{"formula": "ordered Hf₀.₅Ti₀.₅C", "sg": "Pmmn", "xc": "r2SCAN meta-GGA", "E_form [eV atom⁻¹]": -1.0}